| Compound | Space group | Functional | Result |
|---|---|---|---|
| LaRhAl4Ge2 | P4/mmm | r2SCAN | mean imaginary dielectric constant ε₂ due to interband transitions at wavelengths of 800 to 2500 nm 28 |
| SmRhIn2 | Cmcm, No. 63 | r2SCAN | formation energy per atom -0.73 eV/atom |